Simulation summary

With r2SCAN+rVV10, we obtain for magnesium indium selenide (MgIn$_2$Se$_4$) (P2$_1$/m, No. 11) a static permittivity of 10.3.
Calculations on ULi$_4$O$_5$ (I4/m, No. 87) with r2SCAN+rVV10 yield a static permittivity of 15.5.